Calculated properties

Calculations on vacant O site in low-density amorphous InGaZnO<sub>4</sub> (mass density 5.24 g/cm³) (168-atom model no. 7) with DD-PBE0 + transition-state theory with r2SCAN prefactors (remark: a learned potential made the glass; not checked against measurements; corrected for the glass's own relaxation; a lower path may be missing) yield an activation energy of the defect diffusion coefficient, charge +2, 100–400 °C of 1.49 eV and a log10 of the Arrhenius prefactor of the diffusivity in cm²/s for charge +2 between 100 and 400 °C of -0.3.

Calculations on an O vacancy in amorphous In-Ga-Zn oxide (In:Ga:Zn = 2:3:1) (174-atom sample no. 2) with r2SCAN + transition-state theory (remark: a learned potential made the glass; not checked against measurements; corrected for the glass's own relaxation) yield an activation energy of the defect diffusion coefficient, charge +2, 100–400 °C of 1.78 eV and a log10 of the Arrhenius prefactor of the diffusivity in cm²/s for charge +2 between 100 and 400 °C of -1.6.